Computed values

With rev-vdW-DF2, we obtain for a cluster of 6 gold atoms on the otherwise adsorbate-free (110) face of rutile TiO2 (before reaction with the surface) (remark: the same calculation in r2SCAN+rVV10 missed its lab check; depends on the slab's thickness) an E(heaped or upright) − E(flat-lying) of -0.26 eV.
With rev-vdW-DF2, we obtain for a 3-atom Co cluster on the hydroxylated m-HfO2 (-111) surface, with terminal and bridging OH coverages of 2.3 and 2.3 nm⁻² (before reaction with the surface) (remark: the same calculation in r2SCAN+rVV10 missed its lab check; rests on an intact structure that is metastable against reacting with the surface) an E(heaped or upright) − E(flat-lying) of 0.47 eV.
With DFT (PBEsol), we obtain for a 4-atom In nanocluster on β-Si3N4(10-10) whose surface holds 4.5 NH2 and 4.5 NH per nm² (before reaction with the surface) (remark: the same calculation in r2SCAN+rVV10 missed its lab check; may include a change of the surface itself) an E(heaped or upright) − E(flat-lying) of 0.52 eV.